DFT results

ZrNbW2C2 (Pm) by PBEsol -> computed energy band gap 0.00 eV
Sn2CdMgP2As2 (P1, No. 1), +1.5% uniaxial strain along [100] by HSEsol -> computed energy band gap 1.21 eV